Compound & Symmetry & Theory & ΔE$_{f}$ [eV per atom] \\
\hline
Co$_{9}$ScTa$_{2}$ & R-3m & r2SCAN & -0.1 \\
BaInSb & P3m1 & r2SCAN+rVV10 & -0.8 \\
Cr$_{5}$Mo$_{3}$ & Cmmm & r2SCAN & 0.1 \\
F$_{5}$FeIn & Immm & r2SCAN+U & -2.6 \\
CaCl$_{8}$Li$_{2}$Pu & P-1 & r2SCAN+U & -2.2 \\
La3Pd7Ge4 & C2/m & r2SCAN & -0.8 \\
CaCo$_{9}$Sc$_{2}$ & R-3m & r2SCAN & -0.1 \\
Al$_{2}$Cl$_{8}$InRb & R-3 & r2SCAN+rVV10 & -1.8 \\
AuIn$_{5}$La$_{6}$ & Immm & r2SCAN & -0.6 \\
AgCu$_{2}$Zr & Fm-3m & r2SCAN & -0.1 \\
CaLa2Cu2 & P4/mbm & r2SCAN & -0.1 \\
GaKSi & P-6m2 & r2SCAN & -0.2 \\
Br$_{6}$LiSb & C2/m & r2SCAN+rVV10 & -0.7 \\
I$_{2}$NbTe$_{2}$ & C2/m & r2SCAN+rVV10 & -0.5 \\
O$_{24}$P$_{6}$VW$_{3}$ & P1 & r2SCAN+U & -2.4 \\
CaNPd & P4$_{2}$/mmc & r2SCAN & -0.6 \\
Ni$_{3}$(SeO$_{3}$)$_{3}$·H$_{2}$O & P-1 & r2SCAN+U & -1.1 \\
BO$_{5}$PYb & P3$_{2}$21 & r2SCAN & -2.8 \\
Ba$_{2}$MnS$_{6}$Ta & Fm-3m & r2SCAN & -1.6 \\
C$_{17}$H$_{14}$Cl$_{2}$N$_{2}$O$_{2}$ & P-1 & r2SCAN+rVV10 & -0.1 \\
BaAcBiO4 & Imma & r2SCAN & -2.5 \\
AlCo$_{4}$Sc$_{3}$ & Pmmm & r2SCAN & -0.3 \\
BaSnAs2 & I-42d & r2SCAN+rVV10 & -0.7 \\
Cl$_{6}$InRbV & P-31c & r2SCAN+U+rVV10 & -1.7 \\
FO$_{12}$Sc$_{3}$Se$_{4}$ & P6$_{3}$ & r2SCAN & -2.1 \\
CuNbZn$_{11}$ & C2/m & r2SCAN & -0.1 \\
PdPtF5 & C2/c & r2SCAN & -1.4 \\
AuP$_{2}$Pd$_{8}$ & C2/m & r2SCAN & -0.4 \\
GaInSr$_{2}$ & P4/mmm & r2SCAN & -0.5 \\
La$_{2}$S$_{4}$ScY & P2/m & r2SCAN & -2.3 \\
Ag2Au3In2 & C2/m & r2SCAN & -0.1 \\
At$_{2}$ClLi$_{3}$ & Imm2 & r2SCAN+rVV10 & -1.4 \\